Computed values

| Crystal | Space group | Method | Result |
|---|---|---|---|
| Nd4Cu3As8 | P-42m | r²SCAN | mean atomic volume 21 Å³/atom |
| ordered Ba0.5Sr0.5Pd2 | F-43m, #216 | r²SCAN | magnetization M 0.0 μB per atom |